First-principles data

tetragonal InGa₂PBi₂ in I4̄m2, No. 119, constrained to the InGa₂PSb₂ lattice
functional: LDA
mean density of states in a window of roughly ±0.2 eV centred on EF: 0.107 states/eV per atom